a regular Si-O bond near the interface of monoclinic HfO2(001) on amorphous SiO2 (0.6 Å into the amorphous SiO2 from interface 1, total charge 0, reaction: Si-O + H2 → Si-H + H-O) was studied in HSE (remark: one path at one site in one model; the bonds that change differ from those named; may include a change elsewhere in the stack; not checked against measurements), where its ΔE_rxn equals 1.03 eV.
A Si dangling bond (backed by three Si, a centre of the Pb family) near the interface of SiO2/Si(110) (0.7 Å into the Si from interface 2, total charge 0, reaction: Si• + HF → Si-F + H) was studied in HSE (remark: one path at one site in one model; the released atom ends up bonded, not free; an end point may not be fully relaxed; the path dips below its start; not checked against measurements), where its ΔE_rxn equals -0.23 eV.
Within LC-ωPBE, a near-interface Si dangling bond with one Si–Si and two Si–O back bonds in a stack of SiO2 on Si0.75Ge0.25(110) coherently strained to Si (1.4 Å into the amorphous SiO2 from interface 1, total charge 0, reaction: Si• + H2O → Si-OH + H) (remark: one path at one site in one model; the released atom ends up bonded, not free; an end point may not be fully relaxed; the path dips below its start; not checked against measurements) is found to have a ΔE_rxn of -0.54 eV.
the •Ga≡N3 defect near the SiO2/GaN(1-100) interface (0.7 Å into the GaN from interface 2, total charge 0, reaction: Ga• + H2 → Ga-H + H) was studied in HISS (remark: one path at one site in one model; not checked against measurements), where its ΔE_rxn equals 1.08 eV.
Within r²SCAN, O vacancy in the vicinity of the a-InGaZnO4/a-Al2O3 interface (1.4 Å into the amorphous Al2O3 from interface 2, total charge +2, reaction: H in the O vacancy + H on a nearby anion → the vacancy + H2) (remark: one path at one site in one model; the start differs between HSE06 and r2SCAN; the end differs between HSE06 and r2SCAN; not checked against measurements) is found to have a ΔE_rxn of 0.45 eV.
a regular Si-O bond near the interface of SiO2 on the polar faces of 4H-SiC (0.1 Å into the amorphous SiO2 from interface 1, the Si face, (0001), of 4H-SiC against SiO2, total charge 0, reaction: Si-O + H2O → Si-OH + H-O) was studied in r²SCAN (remark: one path at one site in one model; the bonds that change differ from those named; not checked against measurements), where its ΔE_rxn equals 5.04 eV.
Within r²SCAN, Si3N4/Si(001) interface with a nearby nitrogen vacancy (2.1 Å into the amorphous Si3N4 from interface 1, total charge +1, reaction: among the atoms of the N vacancy + H2, a step that breaks Si-Si and H-H and forms Si-H and Si-H) (remark: one path at one site in one model; not checked against measurements) is found to have a ΔE_rxn of -1.12 eV.
a C dangling bond back-bonded to three Si atoms near the Al2O3/4H-SiC(0001) interface (1.0 Å into the 4H-SiC from interface 2, the C face, (000-1), of 4H-SiC against Al2O3, total charge +1, reaction: among the atoms of C-H + H in a bond of the channel, a step that breaks C-Si, C-H and Si-H and forms C-H, C-Si and O-Al) was studied in HSE (remark: one path at one site in one model; this method missed its lab check), where its ΔE_rxn equals 0.45 eV.
Within r²SCAN, a regular O atom near the interface of amorphous Al2O3 on amorphous InGaZn4O7 (3.8 Å into the amorphous InGaZn4O7 from interface 2, total charge +1, reaction: among the atoms of O-H, a step that breaks Zn-O, Zn-O and O-H and forms Zn-O and O-H) (remark: one path at one site in one model; not checked against measurements) is found to have a ΔE_rxn of 0.46 eV.
Within HISS, the nitrogen vacancy (V_N) close to the interface of single-layer MoS2 with h-BN (1.8 Å into the h-BN from interface 1, total charge +2, reaction: H in the N vacancy → the vacancy + H on a nearby anion) (remark: one path at one site in one model; not checked against measurements) is found to have a ΔE_rxn of 0.84 eV.
Within r²SCAN, an As dangling bond (back-bonds to one As, one Ga and one In) near Al2O3 on In0.5Ga0.5As(001) with an As-terminated surface (1.4 Å into the In0.5Ga0.5As from interface 2, the lower As-terminated (001) face of In0.5Ga0.5As against Al2O3, total charge +1, reaction: As-H + H in a bond of the channel → bare As + H2) (remark: one path at one site in one model; the bonds that change differ from those named; the reactants have a lower arrangement; the products have a lower arrangement; not checked against measurements) is found to have a ΔE_rxn of 0.65 eV.
an N dangling bond (backed by two Si and one Al) near the interface of Si3N4 on the polar faces of Al0.25Ga0.75N (1.2 Å into the amorphous Si3N4 from interface 1, the metal face, (0001), of Al0.25Ga0.75N against Si3N4, total charge 0, reaction: N• + H2 → N-H + H) was studied in LC-ωPBE (remark: one path at one site in one model; the released atom ends up bonded, not free; an end point may not be fully relaxed; the start is hardly a minimum; the path dips below its end; not checked against measurements), where its ΔE_rxn equals -0.89 eV.
an oxygen vacancy (V_O) in the vicinity of the β-Ga2O3(-201)/amorphous SiO2 interface (1.0 Å into the β-Ga2O3 from interface 1, total charge 0, reaction: the O vacancy + H2 → 2 H on its cations) was studied in r2SCAN+rVV10 (remark: one path at one site in one model; a lower spin state wasn't relaxed; not checked against measurements), where its ΔE_rxn equals -3.46 eV.
Within HSE, Si4O5N2/Si(001) interface with a nearby oxygen vacancy (4.7 Å into the amorphous Si4O5N2 from interface 1, total charge 0, reaction: among the atoms of Si-Si + a free H atom, a step that forms Si-H) (remark: one path at one site in one model; the start was held apart, and is no minimum; not checked against measurements) is found to have a ΔE_rxn of -3.13 eV.
Within r2SCAN+rVV10, a regular Al-O bond near the interface of Al2O3 on GaN(0001) (1.6 Å into the amorphous Al2O3 from interface 1, the Ga face, (0001), of GaN against Al2O3, total charge 0, reaction: among the atoms of Al-O + HF, a step that breaks O-Al, Al-O and O-Al and forms Ga-O, O-Al, O-Al, O-Al, Al-O and Al-F) (remark: one path at one site in one model; not checked against measurements) is found to have a ΔE_rxn of -0.21 eV.
a Si3≡Si• dangling bond near the Al2O3/Si(001) interface (0.9 Å into the Si from interface 1, the upper (001) face of Si against Al2O3, total charge +1, reaction: Si-H + H on an anion → bare Si + H2) was studied in HISS (remark: one path at one site in one model; the end was held apart, and is no minimum; the same calculation in HSE06 missed its lab check), where its ΔE_rxn equals 2.19 eV.
ordinary Ga–O bond in the vicinity of the interface of amorphous HfO2 on amorphous InGa3Zn2O8 (2.2 Å into the amorphous InGa3Zn2O8 from interface 1, total charge 0, reaction: Ga-O + NH3 → Ga-NH2 + H-O) was studied in HSE (remark: one path at one site in one model; an end point may not be fully relaxed; the end is hardly a minimum; the products have a lower arrangement; not checked against measurements), where its ΔE_rxn equals 1.09 eV.
an As DB (neighbors: 2 Ga, 1 Al) near the Al2O3/GaAs(001) interface (As-terminated GaAs) (1.0 Å into the GaAs from interface 2, the lower As-terminated (001) face of GaAs against Al2O3, total charge 0, reaction: among the atoms of As• + HF, a step that breaks As-H and Al-F and forms As-H and Al-F) was studied in HSE (remark: one path at one site in one model; the dangling bond's spin starts on another atom; an end point may not be fully relaxed; not checked against measurements), where its ΔE_rxn equals 1.10 eV.
Within r2SCAN+rVV10, a regular Al-O bond near the interface of amorphous HfO2 on amorphous Al2O3 (0.3 Å into the amorphous Al2O3 from interface 2, total charge 0, reaction: among the atoms of Al-O + H2, a step that breaks H-H and forms Hf-H, Hf-H and O-H) (remark: one path at one site in one model; not checked against measurements) is found to have a ΔE_rxn of 0.99 eV.
Within r2SCAN+rVV10, an O dangling bond backed by a single Hf near the interface of amorphous HfO2 deposited on monolayer WSe2 (1.2 Å into the amorphous HfO2 from interface 1, total charge 0, reaction: O-H + H′2 → O-H′ + HH′) (remark: one path at one site in one model; not checked against measurements) is found to have a ΔE_rxn of 0.00 eV.
Within HISS, three-coordinated Si defect (2 × Si, 1 × O neighbors) near the interface of Si(001) with a SiO2/HfO2 stack, SiO2 next to the Si (0.6 Å into the Si from interface 1, the upper (001) face of Si against SiO2, total charge -1, reaction: Si-H + H in a bond of the channel → bare Si + H2) (remark: one path at one site in one model; the bonds that change differ from those named; an end point may not be fully relaxed; the same calculation in HSE06 missed its lab check) is found to have a ΔE_rxn of -1.12 eV.
a Si3≡Si• dangling bond near the HfO2/Si(001) interface (0.6 Å into the Si from interface 1, the upper (001) face of Si against HfO2, total charge 0, reaction: Si• + H2O → Si-OH + H) was studied in r²SCAN (remark: one path at one site in one model; the released atom ends up bonded, not free; an end point may not be fully relaxed; not checked against measurements), where its ΔE_rxn equals 0.27 eV.
Within r²SCAN, an N dangling bond (backed by three Ga) near the interface of Si3N4 on GaN(1-100) (1.0 Å into the GaN from interface 2, total charge 0, reaction: N• + H2 → N-H + H) (remark: one path at one site in one model; the start was held apart, and is no minimum; not checked against measurements) is found to have a ΔE_rxn of -1.00 eV.
Within HISS, a Si dangling bond (backed by two O and one Ge) near the interface of SiO2 on Ge(001) (1.1 Å into the amorphous SiO2 from interface 2, total charge +1, reaction: Si-H + H in a bond of the channel → bare Si + H2) (remark: one path at one site in one model; the bonds that change differ from those named; the same calculation in HSE06 missed its lab check) is found to have a ΔE_rxn of -0.31 eV.